The V_Se^0 defect (site 3 of 3) in Sb4SSe3Te2 in Cm (30-atom cell) was studied in HSE06+D3, where its mean outward shift of the defect site's first shell of neighbours equals -0.134 Å and its largest shift of a host atom equals 0.504 Å.
A nanosheet of MnSeTe in P3m1 (1 layer) was studied in SCAN+rVV10, where its density of states within about 0.2 eV of the Fermi level equals 0.361 states/eV per atom, its spin polarisation near the Fermi level equals 76.17 % and its largest spin moment on one atom equals 3.542 μB.
the TiTe4 (110) surface in P4/mcc (13.7 Å film) was studied in HSE06 hybrid DFT (remark: doubtful: it includes the strain energy of another functional's geometry), where its surface energy equals 0.1 J/m².
ZrGeSSe3 in P1 was studied in DFT-LDA, where its density of states within about 0.4 eV of the Fermi level equals 0.222 states/eV per atom.
A film with its surfaces parallel to the (100) planes of InZnZr2 (about 11 Å thick ({110} on the underlying tetragonal axes)) was studied in r2SCAN meta-GGA, where its work function equals 3.9 eV.
Within TM, InBi3Sn2Se8 in C2/m (remark: doubtful: it includes the strain energy of another functional's geometry) is found to have a formation energy of -0.4 eV per atom.
Ga substituting for Ge in Fe3Ge in Pm-3m (1 in 8) was studied in PBEsol+DMFT, where its largest lasting moment of a d shell in the paramagnet equals 1.770 μB and its largest instantaneous moment of a d shell equals 2.317 μB.
The (11-20) surface of Co4PtNi2 in R3m (6.4 Å film) was studied in MACE-MPA-0 (machine-learned potential), where its surface energy equals 2.3 J/m².